DFT results

Calculations on YbLa<sub>4</sub> (space group R-3m) with PBEsol with the coupling to phonons yield an electronic heat capacity coefficient γ<sub>el</sub> of 63.19 mJ/(mol K²).
With r²SCAN, we obtain for KNO<sub>3</sub> (space group P6<sub>3</sub>22) (remark: without LO-TO splitting) a highest-frequency Γ mode without LO–TO splitting of 1403 cm^-1.
Calculations on PbAgSF (space group P4/nmm) with r²SCAN+rVV10 yield a total magnetic moment per atom of 0.0 μB per atom.
Calculations on RuSi<sub>4</sub>P<sub>4</sub> (space group P1) with r²SCAN yield an atomic volume of 17 Å^3/atom.